Simulation summary

| formula | space group | system | method | remark | result |
|---|---|---|---|---|---|
| InGaZnO4 | P2/m | V(Zn)–Sn(Ga) pair, ordered cations, spin moment of 1 μB in the +2 charge state and 0 μB in the +1 charge state | r2SCAN | one charge is never the lowest (negative U); from an extrapolated curve; such barriers missed their lab check, and real ones can be far lower | Eb,n (classical, CC diagram, q = +2 before capture) 0.03 eV; Marcus barrier for conduction-band electron capture by the +2 charge state 0.08 eV; classical hole-capture energy barrier from the crossing of the configuration-coordinate curves, initial charge +1 0.22 eV; Marcus barrier for hole capture in charge state +1 0.25 eV |
| rhombohedral LaAlO3 | R-3c | Cr(Al) center, net magnetization 1 μB (q = +2), 2 μB (q = +1) | r2SCAN | such barriers missed their lab check, and real ones can be far lower | classical hole-capture energy barrier from the crossing of the configuration-coordinate curves, initial charge +1 0.06 eV; Marcus barrier for hole capture in charge state +1 0.06 eV |
| 4H-SiC | P63mc | Cl on C's site next to interstitial H, on the quasi-cubic site of C, net spin 1 μB at charge +1 and 0 μB at charge 0, in a metastable form at charge 0 | HISS | depends on the cell's size; such barriers missed their lab check, and real ones can be far lower | Eb,n (classical, CC diagram, q = +1 before capture) 0.03 eV; Marcus barrier for conduction-band electron capture by the +1 charge state 0.00 eV |
| GaSb | - | Sb(Ga) center, net magnetization 0 μB (q = +2), 1 μB (q = +1) | r2SCAN | from an extrapolated curve; such barriers missed their lab check, and real ones can be far lower | Eb,n (classical, CC diagram, q = +2 before capture) 0.16 eV |
| HfO2 | Pca21 | Si on Hf's site, net spin 1 μB at charge +1 and 0 μB at charge 0 | HSE06 | such barriers missed their lab check, and real ones can be far lower | Eb,n (classical, CC diagram, q = +1 before capture) 2.41 eV |
| α-quartz SiO2 | P3221 | C on O's site next to F on O's site, net spin 0 μB at charge +1 and 1 μB at charge 0 | HSE06 | such barriers missed their lab check, and real ones can be far lower | classical hole-capture energy barrier from the crossing of the configuration-coordinate curves, initial charge 0 0.05 eV; Marcus barrier for hole capture in charge state 0 0.02 eV |
| c-In2O3 | - | Rh(In) center, In site with 6 O ligands, mean bond length 2.18 Å, net spin moment 1 μB when the charge is +1 and 0 μB when it is 0 | r2SCAN | the host also self-traps holes; such barriers missed their lab check, and real ones can be far lower | classical hole-capture energy barrier from the crossing of the configuration-coordinate curves, initial charge 0 0.10 eV; Marcus barrier for hole capture in charge state 0 0.06 eV |
| MgO | - | Tc(Mg) center, net magnetization 2 μB (q = +3), 3 μB (q = +2) | DD-r2SCAN | such barriers missed their lab check, and real ones can be far lower | classical hole-capture energy barrier from the crossing of the configuration-coordinate curves, initial charge +2 0.03 eV; Marcus barrier for hole capture in charge state +2 0.04 eV |